ZrGaNi6 in P4/mmm / hybrid DFT (HSE06) / calculated Eg: 0.00 eV
triclinic BaSrH2Br4 in P1, ordered, space group P1, 67% unlike pairs / PBE0 / calculated Eg: 6.54 eV
tetragonal MnRh5Cu2 in I4/mmm, biaxial ε∥ = +0.8%, (100) plane / HSEsol / calculated Eg: 0.00 eV
tetragonal SrBaAs in I4/mmm / DFT (PBEsol) / calculated Eg: 0.00 eV
monoclinic Ca2Ag7AuP4 in Pm / hybrid DFT (HSE06) / calculated Eg: 0.00 eV
monoclinic PtNb2S4Se2 in C2/m / r²SCAN+D3(BJ) / calculated Eg: 0.00 eV
rhombohedral CdSn3Se4 in R-3m, ordered, space group R3m, 25% unlike pairs / SOGGA / calculated Eg: 0.00 eV
cubic Ti4Co3IrAs4 in P-43m / evGW0@r²SCAN / calculated Eg: 1.43 eV